harmonic transition-state theory on RPBE//rev-vdW-DF2 run on the reaction Ru(EtCp)2* → Ru(cyclo[C(CHCH3)CHCHCHCH])(EtCp)* + H* on Ru(10-11) (remark: an adsorbate's ring lies on the surface, and has nearly left its metal) finished: common logarithm of the rate constant of the back reaction in s⁻¹ per site, at 300 °C and unit coverages = -6.1
harmonic transition-state theory on optB88-vdW//rev-vdW-DF2 run on dissociation of adsorbed NH3 into adsorbed NH2 and H on F-precovered Rh(111) (11.9 F atoms per nm²), 1.01 nm² cell (remark: the same calculation in rev-vdW-DF2 missed its lab check on clean surfaces' barriers; the layer rearranges into a higher form than its reference, and a lower one may exist) finished: common logarithm of the rate constant of the back reaction in s⁻¹ per site, at 300 °C and unit coverages = 9.8
harmonic transition-state theory on optB88-vdW//rev-vdW-DF2 run on elementary step HCOOH* → HCO* + OH* on the Ir(211) surface precovered by acetylacetonate (1.6 per nm²), 1.82 nm² cell, acac: acetylacetonate (remark: the same calculation in rev-vdW-DF2 missed its lab check on clean surfaces' barriers; the layer has a lower arrangement that the search missed; counts from the reactant's rearranged layer; the top may be too high, as its layer is in a higher form than the reactant's; the search may have missed a lower arrangement of the layer) finished: common logarithm of the rate constant of the back reaction in s⁻¹ per site, at 300 °C and unit coverages = -1.2